Calculated properties

rev-vdW-DF2 run on TS for inward diffusion of O at Pt(111), most weakly bound O adatom at a coverage of 14.8 atoms/nm² (7 per cell), the rest remaining adsorbed, between its most stable surface site and its most stable subsurface site within 2.15 Å of the surface (remark: the saddle leads to a state with a displaced host atom) finished: O vibrational frequency (lower of two transverse modes, frozen lattice) = 430 cm-1, wavenumber ν̃ of the higher of two localised O modes across the path in a static lattice = 574 cm-1
LAK on r2SCAN geometries run on amorphous indium-gallium oxide (1:1 In:Ga), O atom (bonded to 1 In and 2 Ga; 2.64 Å from the defect) at an O vacancy with one H 2.1 Å away (charge -1; as H on metal; the missing O was bonded to 3 Ga; the metals nearest to the vacant site are Ga at 1.7 Å, In at 1.7 Å, Ga at 2.7 Å, Ga at 3.3 Å and Ga at 3.4 Å) (remark: such values missed their lab check; a learned potential made the glass; metals trap two of the electrons, and in HSE06 such forms are almost never as stable as charge +1; includes a lasting rearrangement of the glass) finished: ¹⁷O quadrupolar coupling constant C_Q = 4.35 MHz
HSE06 run on tetragonal GeO2, oxygen divacancy (V_{O}–V_{O}), charge +1, spin 1/2, about C2h symmetry, nucleus: O with 3 Ge at 1.88 to 1.93 Å, 1.93 Å from the atom with the most spin, mean of 2 alike finished: Fermi contact hyperfine coupling a_iso of ¹⁷O = -3.38 MHz, electron–nuclear dipolar coupling constant T for ¹⁷O (A∥ = A_iso + 2T) = -0.72 MHz, eQV_zz/h at the ¹⁷O nucleus = 8.42 MHz, quadrupole asymmetry parameter = 0.04, atomic spin population (Voronoi partitioning) = 0.002 electrons, local p-channel spin population (PAW-sphere projection) = 0.002 electrons
rev-vdW-DF2 run on a-SiO2 (4.1 OH/nm²), band of the Mo-Cl stretch of Cl bonded to Mo (one mode per cell) at the reacting site after the step O-H* + (O)2MoCl3* → (O)3MoCl2* + HCl (earlier: MoCl5 binds at O-H and loses Cl as HCl, then the grafted group loses Cl as HCl to another O-H), A_cell = 1.5 nm² (remark: not checked against measurements; one small patch, and a learned potential made the glass; the product may have lower forms; less sure, as it couples to atoms that were held) finished: surface-normal component of the infrared intensity per cell = 30 km/mol